{"formula": "TbNi4B4", "sg": "P42/n", "xc": "PBE", "lattice constant a [Å]": 7.081, "lattice constant c [Å]": 3.779}